DFT results

We ran HSE06 on r2SCAN geometries on a vacancy on the N sublattice at the (101̄0) inversion domain wall (IDB* model) in gallium(III) nitride in P6₃mc (charge state +1) (remark: not checked against measurements) and found that its segregation energy (on the site nearest the fault plane, negative if bound) is -0.246 eV.
We ran TASK on r2SCAN geometries on InGaZnO₄ (space group R3m) doped with 1.4×10²¹ cm⁻³ Ge on 11.1% of the Ga sites (layered Ga/Zn ordering, periodically repeated neutral impurities, r2SCAN lattice of the pure host crystal, spin-orbit coupling not included) (remark: not checked against measurements) and found that its Fermi level above the conduction band edge (undoped host with as many electrons in rigid bands) is 1.249 eV and its density of states at the Fermi level (undoped host with as many electrons in rigid bands) is 2.1e+21 per eV per cm³.
When an O vacancy near the interface of amorphous SiO2 on amorphous InGaZnO4 (0.8 Å into the amorphous InGaZnO4 from interface 1, at a site bonded to 1 Ga + 1 In + 1 Si) is calculated with TASK (remark: one site in one model; the glass itself may hold the carrier; a lower structure may be missing; the same calculation in HSE06 missed its lab check), the transition level above valence band of amorphous InGaZnO4 (+2/0) is 2.14 eV.
We ran RPBE//rev-vdW-DF2 on the reaction SiH2I2* → SiH2I* + I* on Si-terminated tetragonal MoSi2(112) precovered with 12.1 O per nm² (1.24 nm² cell) (remark: the surface itself rearranges; the layer has a lower arrangement that the search missed; the barrier may be too high, as the path starts above the reactants' lowest state; the layer rearranges into a higher form than its reference, and a lower one may exist; may include a further rebuilding of the surface; the reactant is unbound in this method, so this means little) and found that its activation barrier from the adsorbed reactant is 3.63 eV.
When the gas-phase reaction Ba(hfac)2 → Ba(hfac) + hfac (hfac: hexafluoroacetylacetonato) is calculated with a collision-limit estimate on r2SCAN-D4//PBE0-D3(BJ) (remark: not checked against measurements), the log10 of an upper bound on the high-pressure rate constant in s⁻¹ (200 °C) is -29.8, the log10 of an upper bound on the high-pressure rate constant in s⁻¹ (300 °C) is -21.0 and the log10 of an upper bound on the high-pressure rate constant in s⁻¹ (400 °C) is -14.7.
When a Si atom (in C4H13NSi2; bonded to N and 2 C, and to Ir of the surface; one of 2 alike) of reacted SiMe3(NHSiMe3) (split into C4H13NSi2 (on Ir) and 2 × CH3 (on Ir)) on bare Ir(111) slab (θ = 0.98 nm⁻²) is calculated with r2SCAN ΔSCF on r2SCAN+rVV10 geometries (remark: not checked against measurements; other products may be lower), the core-level Si 2p3/2 binding-energy shift (relative to Si bonded to N and 3 C in gaseous SiMe3(NHSiMe3), after adding the adsorbate-free surface's work function) is -0.05 eV, the initial-state part of the Si 2p3/2 shift (relative to Si bonded to N and 3 C in gaseous SiMe3(NHSiMe3), after adding the adsorbate-free surface's work function) is 2.37 eV and the final-state (screening) part of the Si 2p3/2 shift (relative to Si bonded to N and 3 C in gaseous SiMe3(NHSiMe3), after adding the adsorbate-free surface's work function) is -2.42 eV.
We ran PBE0-D3(BJ)//ωB97X-D3(BJ) on the gas-phase dissociative ionization e⁻ + AlH2(nPr) → AlH2 + nPr⁺ (rearranged) + 2 e⁻ (remark: not checked against measurements) and found that its thermochemical threshold energy at 0 K is 10.30 eV.
We ran ωB97M-V//PBE0-D3(BJ) on the gas-phase reaction Si(NMe2)3(OSiH3) → Si(NMe2)2(OSiH3) + NMe2 (remark: not checked against measurements) and found that its bond dissociation enthalpy at 298 K is 429.0 kJ/mol, its Gibbs energy of reaction at 298 K and 1 bar is 368 kJ/mol, its Gibbs energy of reaction at 500 K and 1 bar is 327 kJ/mol and its Gibbs energy of reaction at 700 K and 1 bar is 286 kJ/mol.
When the reaction C4H10O3P* → C4H10O2P* + O* at a full inhibitor layer of butylphosphonic acid (bound by BuPO3H2 → PC4H10O3* + ½ H2; 5.4 per nm²) on Cu(111) (clean surface) (supercell area of 1.48 nm²) is calculated with transition-state theory on rev-vdW-DF2//r2SCAN+rVV10 (remark: r2SCAN+rVV10 missed its lab check on layers' densities and losses; other bonds change too), the Arrhenius activation energy of the forward reaction (250 °C) is 2.23 eV, the log10 of the rate constant of the forward reaction in s⁻¹ (250 °C) is -8.2 and the log10 of the forward rate per site in s⁻¹, ignoring the reverse reaction (250 °C) is -8.2.
We ran HSE06 on r2SCAN geometries on an O atom (bonded to 1 In, 1 Ga and 1 Zn; 3.37 Å from the defect) at interstitial H (charge -1; as H on metal; nearest metals Zn at 1.6 Å, Ga at 1.9 Å, Zn at 2.7 Å, Zn at 3.0 Å and Zn at 3.6 Å) in InGaZnO₄ in the amorphous state (remark: such values missed their lab check; a learned potential made the glass; usually not the lowest form at this charge) and found that its quadrupole coupling C_Q of ¹⁷O is 4.34 MHz.
When slip by 1/2[1-10] on (111) in ZrN in Fm-3m is calculated with RPBE on r2SCAN geometries (remark: not checked against measurements), the unstable stacking fault energy (relaxed only along the normal) is 1909 mJ/m².
We ran r²SCAN on the GSFE-curve midpoint (u/b = 0.5, b = 1/6[112̄]) on (111) in random fcc Cu₀.₅Au₀.₅ (no solute redistribution) (remark: not checked against measurements) and found that its generalized stacking fault energy is 107 mJ/m².
When solid C3H6Cl6Si3 (SMILES Cl[Si]1(Cl)C[Si](Cl)(Cl)C[Si](Cl)(Cl)C1) (molecular crystal, space group P-1, 2 formula units per primitive cell) is calculated with PBE0-D4//rev-vdW-DF2 (remark: the same calculation in rev-vdW-DF2 missed its lab check on differences between like compounds; melting and decomposition are ignored), the log10 of the vapor pressure in Pa (25 °C) is -1.5, the log10 of the vapor pressure in Pa (75 °C) is 0.9, the log10 of the vapor pressure in Pa (125 °C) is 2.8, the log10 of the vapor pressure in Pa (175 °C) is 4.2 and the sublimation temperature at a vapor pressure of 1 Torr is 379 K.
When thermal ALD of RhAl on Al/Rh-terminated RhAl(110) from RhCp(CO)2, then AlI3, then H2 (doses: 10 Pa for 2 s then 100 Pa for 10 s then 100 Pa for 10 s, with 5 s purges) is calculated with a mean-field microkinetic model on optB88-vdW//rev-vdW-DF2 (worse than guessing on published processes) (remark: this model missed its lab check; the model has no sink for the precursor's carbon, so any that stays limits growth; no growth of RhAl, with solid C favoured; that may be false, as this functional puts deposition too far uphill), the net Al growth per cycle (100 °C) is 0.00 atoms/nm² and the net Rh growth per cycle (100 °C) is 0.00 atoms/nm².
We ran ωB97X-D3(BJ) on gaseous Pb(OH)3 (name: trihydroxolead) and found that its zero-point energy is 1.025 eV, its lowest harmonic wavenumber is 84 cm-1 and its highest harmonic wavenumber is 3848 cm-1.
When MgCp2 adsorbed on bare bixbyite In2O3(111) (0.56 intact molecules per nm²) is calculated with r2SCAN+rVV10 (remark: partly dissociated, with a bond stretched by over 18%), the net Bader charge on the adsorbate is 0.23 e and the vacuum level shift on adsorption is -0.02 eV.